Calculated properties

Within a mean-field microkinetic model on optB88-vdW//rev-vdW-DF2 (worse than guessing on published processes), thermal Ir ALD on Ir(111) (Ir(hfac)(CO)₂/purge/O₃/purge) (doses: 10 Pa for 2 s then 100 Pa for 10 s, with 5 s purges, hfac: hexafluoroacetylacetonate) (remark: this model missed its lab check; the model has no sink for the precursor's carbon, so any that stays limits growth; saturation is unsure, as dense layers rebuild the surface; self-limited growth) is found to have a net growth per cycle (GPC) of Ir at 300 °C of 1.7 atoms/nm².